Simulation summary

With r²SCAN+rVV10, we obtain for the etch step (*Si)SiH2(OH) + HF(g) → *SiH + SiH2F(OH)(g) (HF breaking the last Si-Si back bond) on Si(111), with one H on each top Si atom (1.15 nm² cell) (remark: this method missed its lab check on barriers) an activation barrier (from the adsorbed state) of 1.49 eV, a transition-state energy (relative to the separated reactants) of 1.06 eV and a reverse barrier (from the adsorbed products) of 2.54 eV. Calculations on the etch step (*N)2(*NH)Si(NH2) + HF(g) + NH3(g) → (*N)2SiF(NH2)···*NH2 + NH3(g) (HF adding across the Si-N back bond (to *NH), with NH3 as the proton's relay) on β-phase Si3N4(0001) with mixed surface termination, 6.0 NH2 plus 6.0 NH per nm² (1.50 nm² surface cell) with rev-vdW-DF2//r²SCAN+rVV10 (remark: r2SCAN+rVV10 missed its lab check on barriers; a lower path may exist) yield an activation barrier (from the adsorbed state) of 1.46 eV, a transition-state energy (relative to the separated reactants) of 0.30 eV, a reverse barrier (from an intermediate) of 0.88 eV and an overall barrier (largest rise from any state to a later one, desorption included) of 1.49 eV. With r²SCAN+rVV10, we obtain for the etch step *In + *PH2 + HF(g) → *In-F + PH3(g) (HF turning PH2 into PH3; once the site has reacted with 1 HF) on InP(100)-(2×2), ending in P dimers with one H each (1.39 nm² cell) (remark: not checked against measurements; a spin crossing wasn't calculated) an activation barrier (from the adsorbed state) of 0.42 eV and a transition-state energy (relative to the separated reactants) of -0.15 eV. With rev-vdW-DF2//r²SCAN+rVV10, we obtain for the reaction O-H* + HfCpCl3 → O-Hf(C5H5)Cl2* + HCl (HfCpCl3 = trichloro(cyclopentadienyl)hafnium) on amorphous Ta2O5 surface with an OH density of 4.7 nm⁻² (1.27 nm² supercell) (remark: r2SCAN+rVV10 missed its lab check on barriers; includes a surface proton's move; one patch of a glass that a learned potential made; other bonds change too; the slab has a lower form) an activation barrier (from the adsorbed state) of 0.95 eV. Calculations on the reaction O-H* + Sb(OEt)3 → O-Sb(OEt)2* + EtOH (first ligand exchange) on hydroxylated α-cristobalite SiO2(101) with 4.9 single silanols per nm² (1.63 nm² surface cell) with ωB97M-V//r²SCAN+rVV10 (remark: r2SCAN+rVV10 missed its lab check on barriers; a lower path may exist) yield an activation barrier (from the adsorbed state) of 0.65 eV, a transition-state energy (relative to the separated reactants) of -0.67 eV, a reverse barrier (from the adsorbed products) of 0.97 eV and an overall barrier (largest rise from any state to a later one, desorption included) of 0.86 eV. Calculations on the reaction N-H* + WF6 → N-WF5* + HF (first ligand exchange) on AlN(10-10), with one NH2 on each top Al and one H on each top N (0.93 nm² cell) with RPBE//r²SCAN+rVV10 (remark: r2SCAN+rVV10 missed its lab check on barriers; other bonds change too) yield an activation barrier (from the adsorbed state) of 0.71 eV, a transition-state energy (relative to the separated reactants) of 0.82 eV, a reverse barrier (from the adsorbed products) of 0.99 eV and an overall barrier (largest rise from any state to a later one, desorption included) of 0.82 eV. With ωB97M-V//r²SCAN+rVV10, we obtain for the etch step Br2(g) → Br (on 1 Hf and 1 O) + Br (on 2 Hf) (Br2 breaking its Br-Br bond) on bare m-HfO2(001) surface (1.06 nm² surface cell) (remark: not checked against measurements; a higher saddle may lie on the way; the saddle covers only a later part of the step; the surface is metastable, as it has a lower form) an activation barrier (from the adsorbed state) of 0.10 eV and a transition-state energy (relative to the separated reactants) of -1.07 eV. Calculations on the reaction SiH3Cl(g) → SiH2Cl* + H* (dissociative adsorption) at neighbouring atoms of two dimers in one row (bare Ge and bare Ge) on clean Si(001)-(2×1) (2.36 nm² surface cell) with RPBE//r²SCAN+rVV10 (remark: r2SCAN+rVV10 missed its lab check on barriers; a state with two lone dangling bonds may have a lower, spin-polarized form) yield an activation barrier (from the adsorbed state) of 0.40 eV, a transition-state energy (relative to the separated reactants) of 0.63 eV, a reverse barrier of 1.25 eV and an overall barrier (largest rise from any state to a later one) of 0.63 eV. With RPBE//r²SCAN+rVV10, we obtain for the reaction GeH4(g) → GeH3* + H* (dissociative adsorption) at the two atoms of one dimer (bare Ge and bare Ge) on otherwise H-passivated Ge(001)-2×1 surface (2.56 nm² surface cell) (remark: r2SCAN+rVV10 missed its lab check on barriers) an activation barrier (from the adsorbed state) of 0.52 eV, a transition-state energy (relative to the separated reactants) of 0.70 eV, a reverse barrier of 1.80 eV and an overall barrier (largest rise from any state to a later one) of 0.70 eV. Calculations on the ligand transfer O* + NbF5 → O-NbF4* + F*, which hands F to a top Mo atom (originally bonded to 6 O) on bare α-MoO3(010) (1.29 nm² cell) with HSE06-D3(BJ)//r²SCAN+rVV10 (remark: not checked against measurements; a higher saddle may lie on the way; a lower path may exist; the slab may be too thin) yield an activation barrier (from the adsorbed state) of 1.19 eV, a transition-state energy (relative to the separated reactants) of 0.58 eV, a reverse barrier of 0.34 eV and an overall barrier (largest rise from any state to a later one) of 1.19 eV. With RPBE//r²SCAN+rVV10, we obtain for the etch step HF(g) → F (on 3 Ru) + H (on 3 Ru) (HF breaking its H-F bond) on Ru (0001) surface, no adsorbates (1.01 nm² surface cell) (remark: not checked against measurements) an activation barrier (from the adsorbed state) of 0.46 eV, a transition-state energy (relative to the separated reactants) of 0.55 eV, a reverse barrier of 0.96 eV and an overall barrier (largest rise from any state to a later one) of 0.55 eV. Calculations on the reaction Si2H6(g) → Si2H5* + H* (dissociative adsorption; Si2H5 goes to the Si atom and H to the As atom) at the two atoms of one dimer (bare Si and bare As) on clean Si(001)-2×1 (2.36 nm² cell) with rev-vdW-DF2//r²SCAN+rVV10 (remark: r2SCAN+rVV10 missed its lab check on barriers; a lower path may exist) yield an activation barrier (from the adsorbed state) of 1.04 eV, a transition-state energy (relative to the separated reactants) of 0.42 eV and an overall barrier (largest rise from any state to a later one) of 1.04 eV. Calculations on the reaction O-H* + Mo(NtBu)2(NMe2)2 → O-Mo(NtBu)2(NMe2)* + HNMe2 (Mo(NtBu)2(NMe2)2 = bis(tert-butylimido)bis(dimethylamido)molybdenum) at a full inhibitor layer of acetylacetone (enol) (bound by Hacac + OH* → C5H7O2* + H2O; 3.6 per nm²), less one molecule per cell, on amorphous Al2O3 surface with an OH density of 7.2 nm⁻² (1.11 nm² supercell) with r²SCAN+rVV10 (remark: not checked against measurements; a lower path may exist; crowded by its periodic images; one patch of a glass that a learned potential made; the slab has a lower form) yield an activation barrier (from the adsorbed state) of 1.93 eV. With optB88-vdW//r²SCAN+rVV10, we obtain for the reaction O-H* + Hf(NO3)4 → O-Hf(NO3)3* + HNO3 on TiN(111) capped by 1 ML O in the next-layer N positions, with one in three O bearing H (0.93 nm² supercell) (remark: r2SCAN+rVV10 missed its lab check on barriers; a lower path may exist; includes a rearrangement of the surface) an activation barrier (from the adsorbed state) of 1.31 eV. Calculations on the reaction C4H9S* → C4H8 + S* + H* at a full inhibitor layer of butanethiol (bound by BuSH + OH* → C4H9S* + H2O; 4.1 per nm²) on amorphous WO3 surface bearing 4.1 OH groups per square nanometer, a model of the native oxide on W metal (1.46 nm² supercell) with r²SCAN+rVV10 (remark: this method missed its lab check on layers' densities and losses; one patch of a glass that a learned potential made) yield an activation barrier of 1.79 eV, a reaction energy (to the adsorbed products) of 0.95 eV, a reaction energy (to the separated products) of 1.48 eV and a desorption energy of the gaseous product of 0.53 eV. With r²SCAN+rVV10, we obtain for the etch step HBr(g) → Br (on 1 Zr) + H (on 1 O) (HBr splitting its H-Br bond, starting over Zr and O) on bare m-ZrO2(-111) surface (1.33 nm² surface cell) (remark: not checked against measurements; no saddle was found) an activation barrier (from the start of the path) of 0.00 eV. Calculations on the etch step *TiCl + HCl(g) → *TiCl-Cl + H (on 1 O) (HCl splitting its H-Cl bond) on chlorinated rutile TiO2(110) surface with 2.6 terminal and 2.6 bridging Cl atoms per nm² (1.15 nm² surface cell) with RPBE//r²SCAN+rVV10 (remark: not checked against measurements; a higher saddle may lie on the way; includes the strain of a crowded layer; sensitive to the slab's thickness; the saddle covers only a later part of the step) yield an activation barrier (from the adsorbed state) of 0.11 eV, a transition-state energy (relative to the separated reactants) of 0.28 eV and an overall barrier (largest rise from any state to a later one) of 0.28 eV. Calculations on the reaction Ru(C6H6)(chd) → C12H13Ru* + H* (by C-H scission; Ru(C6H6)(chd) = (benzene)(1,3-cyclohexadiene)ruthenium) on bare Co(0001) slab (0.84 nm² supercell) with r²SCAN+rVV10 (remark: this method missed its lab check on barriers; a higher saddle may lie on the way; crowded by its periodic images; the adsorbed molecule has a nearly broken bond) yield an activation barrier (from the adsorbed state) of 1.26 eV. With HSE06-D3(BJ)//r²SCAN+rVV10, we obtain for the reaction N-H* + MoCl5 → N-MoCl4* + HCl at a full inhibitor layer of (dimethylamino)trimethylsilane (bound by SiMe3(NMe2) + H* → SiC3H9* + C2H7N; 2.5 per nm²), less one molecule per cell, on amorphous Si2N2O (1.7 NH2/nm², 3.4 OH/nm², 3.4 NH/nm²) (1.18 nm² supercell) (remark: not checked against measurements; its edge-sharing tetrahedra may be unusually reactive; its electronic state is in doubt; one patch of a glass that a learned potential made; the slab has a lower form) an activation barrier (from the adsorbed state) of 0.90 eV. With r²SCAN on r²SCAN+rVV10 geometries, we obtain for the reaction Mg-O + H2O → Mg-OH + H-O of one molecule with one Mg-O bond in amorphous MgSiO3 (at one 1.99 Å bond picked as typical, with the attacked Mg bonded to 5 O, and the leaving O to 1 Si and 2 Mg at angles of 121° and 145° to the bond) (remark: barely checked against measurements; a learned potential made the glass; other bonds change too; probably about 0.2 eV too low, to judge by coupled cluster on molecules; the search is unsure in glasses with a metal; includes the molecule's move from another atom, where it may react more easily; the attacked bond doesn't fully break; the product is barely a minimum) an activation barrier (from the molecule's lowest state beside the bond) of 0.88 eV. Calculations on the reaction PH3(g) + H* → PH2* + H2(g) (exchange with a surface group; the two bonds swap partners) at a surface Si atom on H-terminated Si0.75Ge0.25(001)-(2×1), pseudomorphically strained to Si (−1.0%) (2.36 nm² surface cell) with rev-vdW-DF2//r²SCAN+rVV10 (remark: not checked against measurements; one random arrangement of the alloy) yield an activation barrier (from the adsorbed state) of 2.01 eV, a transition-state energy (relative to the separated reactants) of 1.81 eV, a reverse barrier (from the adsorbed products) of 2.16 eV and an overall barrier (largest rise from any state to a later one, desorption included) of 2.01 eV.